Within HISS, CoFe₃Mn (space group #65) is found to have a calculated Eg of 0.00 eV.
Within r²SCAN, Ga₂AuLa (space group #12) is found to have a calculated Eg of 0.00 eV.
Within r²SCAN, the (101) surface of IrNi4 (space group I4/m) (9.0 Å film) is found to have a calculated Eg of 0.00 eV.
a (010)-oriented AuBaSbTe₃ surface (space group #11) (4.4 Å film) was studied in HSE, where its calculated Eg equals 1.41 eV.